DFT results

cubic RhMnTe (F-43m, cubic) | HSE06 hybrid DFT | atomic volume: 19.4 Å3/atom
monoclinic ZnAg2SiSSe3 (Cm, monoclinic) | DFT-LDA (remark: doubtful: it includes the strain energy of another functional's geometry) | E_f: -0.34 eV atom⁻¹
monoclinic NbScSr2O6 (C2/m, monoclinic), +3.6% [001]/[010] shear strain | HSE06 hybrid DFT | calculated band gap: 4.56 eV
cubic ZrHfBa2O6 (Fm-3m, cubic), -1% (001) biaxial strain | r2SCAN meta-GGA | calculated lowest direct band-gap energy E_dir: 3.904 eV
tetragonal LiNaSeO4 (I-4, tetragonal) | TASK | me*: 1.06 m_e
orthorhombic K3Br2Cl (Cmcm, orthorhombic) | SevenNet-l3i5 (machine-learned potential) | E_f: -1.88 eV atom⁻¹
hexagonal InZr2N (P6_3/mmc, hexagonal) | HSE12 (remark: without LO-TO splitting) | ω_max(Γ): 533 cm⁻¹
rhombohedral SnGe (R-3m, rhombohedral), +2% equibiaxial strain in (0001), other strain components zero | GFN1-xTB (tight binding) | elastic strain energy: 7.809 meV atom⁻¹ | mean in-plane stress σ∥ (positive = tensile): 2.017 GPa